First-principles data

formula; symmetry; system; functional; net magnetic moment μ [μ_B/atom]
tetragonal Mn2Ga5; P4/mbm; (100) face, 13.0 Å slab; HISS; 1.1